compound & case & method & remark & characteristic distance from Ta to its nearest Ta neighbour [Å] & typical nearest-neighbour distance from Ta to N [Å] & typical nearest-neighbour distance from Ta to Ir [Å] & characteristic distance from N to its nearest N neighbour [Å] & typical nearest-neighbour distance from N to Ir [Å] & characteristic distance from Ir to its nearest Ir neighbour [Å] \\
\hline
amorphous Ir48Ta12N40 & melt-quenched & PBEsol & some light atoms bonded to each other; its elements have begun to separate, so it may depend on the cell's size; not fully relaxed; a learned potential made the glass & 3.13 & 1.98 & 2.74 & 2.63 & 1.99 & 2.58 \\